Computed values

1. zinc-blende SiGe (F-43m), interstitial Si, an ordered alloy, charge +1, spin 1/2, about C1 symmetry, nucleus: Ge with 5 Si at 2.39 to 2.76 Å and 2 Ge at 2.49 to 2.77 Å, part of the defect, 2.39 Å from the atom with the most spin: HSE06 (remark: this charge is never the stable one; sensitive to the k-mesh; rough, as it's sensitive to the k-mesh; the isotropic part lacks core polarization) smallest-magnitude principal value of the ⁷³Ge hyperfine tensor -7.67 MHz, intermediate-magnitude principal value of the ⁷³Ge hyperfine tensor 9.98 MHz, principal ⁷³Ge HFCC of greatest magnitude 11.9 MHz
2. Ge-I, lattice vacancy adjacent to the fluorine interstitial (Va_Ge–F_i), at the measured lattice, charge -2, spin 1/2, about C1 symmetry, nucleus: Ge with 4 Ge at 2.45 to 2.49 Å, 7.57 Å from the atom with the most spin: HSE06 (remark: probably depends on the cell's size; sensitive to the k-mesh; the isotropic part lacks core polarization) smallest-magnitude principal value of the ⁷³Ge hyperfine tensor -8.20 MHz, intermediate-magnitude principal value of the ⁷³Ge hyperfine tensor -8.52 MHz, principal ⁷³Ge HFCC of greatest magnitude -13.8 MHz